First-principles data

G0W0@ωB97X-D3(BJ)//ωB97X-D3(BJ) predicts that gaseous As(NMe2)2 (name: bis(dimethylamido)arsenic) (remark: not checked against measurements) has a binding energy of occupied level 13, counted from the highest, with levels of like energy grouped of 15.2 eV, a binding energy of occupied level 14, counted from the highest, with levels of like energy grouped of 15.5 eV, a binding energy of occupied level 15, counted from the highest, with levels of like energy grouped of 15.9 eV, a binding energy of occupied level 16, counted from the highest, with levels of like energy grouped of 17.9 eV, a binding energy of occupied level 17, counted from the highest, with levels of like energy grouped of 20.1 eV and a binding energy of occupied level 18, counted from the highest, with levels of like energy grouped of 21.2 eV.
r2SCAN predicts that a Ga atom (neighbours O at 1.78, 1.83 and 1.87 Å; nearest metal Ga at 3.00 Å; 1.4 Å from the defect) with the most spin in its sphere at an O vacancy with one H 3.9 Å away (charge 0; as H on metal; the missing O was bonded to 1 In and 2 Ga; the metals nearest to the vacant site are Ga at 1.4 Å, In at 2.2 Å, In at 2.5 Å, In at 2.6 Å and In at 3.6 Å) in a-InGaO (In:Ga = 3:1) (remark: a learned potential made the glass; this form is never the stable one in HSE06) has a s-like net spin within the atom's PAW radius of 0.059 electrons, a p component of the local spin magnetization in the PAW sphere of 0.093 electrons and a nd↑ − nd↓ in the atom's PAW sphere of 0.012 electrons.
r2SCAN on HSE06 geometries predicts that Hf-site La adjacent to Hf-site Y (La_Hf–Y_Hf) in hafnon (hafnium silicate) (charge 0, spin 1, about C1 symmetry, nucleus: Y with 8 O at 2.19 to 2.60 Å, part of the defect, 5.77 Å from the atom with the most spin) (remark: the defect's images may have set the spin's place) has a net unpaired spin inside the atomic Voronoi polyhedron of -0.002 electrons.
LAK on r2SCAN geometries gives a Zn atom (bonded to 4 O at 1.90 to 2.16 Å) in a-GaZnO (Ga:Zn = 1:1) (sample 5, generated by quenching, no defect introduced) (remark: such values missed their lab check; a learned potential made the glass) an electric quadrupole interaction constant C_Q(⁶⁷Zn) of 30.9 MHz.
r2SCAN-D4/SMD//B3LYP-D4 gives Ga-O bond breaking by F⁻(aq) in Ga2O3 modeled as a GaCl2(H2O)-OGa(OH)2(H2O) cluster (microsolvated by 3 extra waters, 1 mol/L etchant, metal binds the entering ligand first) (remark: this method missed its lab check; the change with temperature is unreliable; the metal has fewer neighbors than in many solids, so may react far more easily than its film; the metal may hold too few waters; ωB97M-V's barriers on metals are below measured ones; forms with a further bridge, which can be much lower, were left out) a log10 of the pseudo-first-order Eyring rate constant per bond in s⁻¹ at 80 °C and 1 mol/L etchant of 9.1.
HSE06 gives a vacancy of Mg in MgO [Fm-3m] (net spin 3 μB at charge +1 and 2 μB at charge 0) (remark: the carrier changes its orbital on the way; from an extrapolated curve; such barriers missed their lab check, and real ones can be far lower) a ΔEb for hole capture, q = 0 (classical, from potential energy curves along the configuration coordinate) of 0.09 eV and a Marcus-theory energy barrier to hole capture, initial charge 0 of 0.09 eV.
LAK on r2SCAN geometries gives a Zn atom (bonded to 5 O; 3.00 Å from the defect) at interstitial H (charge +1; as a hydroxyl; nearest metals In at 2.4 Å, Zn at 2.4 Å, In at 2.7 Å, Zn at 2.7 Å and In at 2.7 Å) in amorphous In-Zn oxide (In:Zn = 1:1) (remark: such values missed their lab check; a learned potential made the glass) an electric quadrupole interaction constant C_Q(⁶⁷Zn) of -34.8 MHz.
optB88-vdW//rev-vdW-DF2 gives the reaction CCO* → CO* + C* on Mo(321) precovered with 18.9 O per nm² (1.11 nm² cell) (remark: the same calculation in rev-vdW-DF2 missed its lab check on clean surfaces' barriers; the layer has a lower arrangement that the search missed; the surface itself rearranges; counts from the reactant's rearranged layer; may include a further rebuilding of the surface) a ΔETS relative to the clean surface (gas-phase reference for both) of 4.07 eV.
r2SCAN gives intergranular diffusion of Co along the Σ5 (210)[001] symmetrical tilt boundary in fcc Rh (remark: this method missed its lab check) a diffusion activation energy along [001], including any defect formation of 1.62 eV, a diffusion activation energy along [1-20], including any defect formation of 2.18 eV, a minimum activation energy over directions, referenced to bulk diffusion of -1.82 eV and an activation energy in the easiest direction minus the bulk value, plus the segregation energy of -2.07 eV.
RPBE on r2SCAN+rVV10 geometries predicts that a shorted FeCAP made of (001)-oriented Pca21 Hf0.5Zr0.5O2 and W(110) electrodes (8 cation planes thick, ordered alloy, bcc W strained to the oxide's in-plane lattice, abrupt single-domain model, P relative to fluorite (cubic), top W electrode with its interface plane replaced by Nb, P toward the top interface) (remark: not checked against measurements) has a modification-induced shift of the top electron barrier height relative to the unmodified interface of -0.76 eV.
PBE0-D3(BJ)//ωB97X-D3(BJ) predicts that the gas-phase ligand-exchange reaction RhCl3 + BBr3 → RhBrCl2 + BBr2Cl (remark: not checked against measurements; a ground state's spin is unsure) has a ΔHr(T = 298 K) of -36.2 kJ/mol.
ωB97M-V/SMD//B3LYP-D4 gives the attack of HF2⁻, accompanied by NH4⁺, that cleaves the Ti–O bond of Ti(OH)3-OTi(OH)3 (a molecular model of TiO2) in water (extra explicit H2O: 3, etchant: 1 mol/L, preassociated, pathway: metal binds incoming ligand first) (remark: this method missed its lab check; includes the metal's uptake of water; the metal may hold too few waters; forms with a further bridge, which can be much lower, were left out) a relative electronic energy of the pre-reactive complex (separated reactants set to zero) of -92.6 kJ/mol, a ΔE_elec of TS1 (Ti–F formation, H transfer) vs. separated reactants of -78.6 kJ/mol, an electronic energy of the first intermediate (bond intact, new non-water ligand on the metal) relative to the separated reactants of -130.4 kJ/mol, an electronic energy change from the separated reactants to the second transition state, in which a new Ti–F bond is formed of -115.1 kJ/mol and an electronic energy ΔE of the third TS (transfer of H) measured from the isolated reactants of -94.0 kJ/mol.
PBEsol gives niobium at the coincidence-lattice interface of rhodium (111) with the aluminum-terminated (0001) face of α-phase Al2O3 (Γ = 1/0.75 atoms/nm², 3:1 interface supercell, twisted by 30°, Al2O3 lattice strained -2.2% and -2.2%) (remark: not checked against measurements; an idealized interface, with no sites tried inside the Al2O3; the cell's two interfaces act on each other across the thin layer; a lower structure may exist) a segregation energy at the preferred site with respect to the substitutional position in bulk Rh (negative = exothermic) of -0.33 eV.
r2SCAN gives an O atom (bonded to 3 Ga; 2.31 Å from the defect) at an O vacancy (charge +2; the missing O was bonded to 3 Ga; nearest metals Ga at 2.3 Å, Ga at 2.3 Å, Ga at 2.5 Å, Ga at 3.1 Å and Ga at 3.1 Å) in amorphous Ga2O3 (remark: such values missed their lab check; a learned potential made the glass) a C_Q(¹⁷O) of 6.87 MHz and a η (EFG) of 0.45.
r2SCAN predicts that PtAl2 [Fm-3m] (fluorite-type structure, in hydrostatic tension) has a lowest vibrational frequency of a small supercell at 8% average linear strain (rigid translations removed, imaginary shown as negative) of 1.44 THz and a lowest vibrational frequency of a small supercell at 10% average linear strain (rigid translations removed, imaginary shown as negative) of 0.61 THz.
HSE06 gives Hg on Ga's site in zinc-blende GaP [F-43m] (net spin 1 μB at charge 0 and 0 μB at charge -1) (remark: depends on the cell's size; such energies were too low in their lab check) a vertical luminescence energy for conduction-band electron capture, initial defect charge 0 of 2.01 eV, a vertical photoionization energy for electron emission from charge state -1 of 2.14 eV, a vertical emission energy for radiative hole capture at charge state -1 of 0.12 eV and a vertical photoionisation energy for hole release from charge state 0 of 0.25 eV.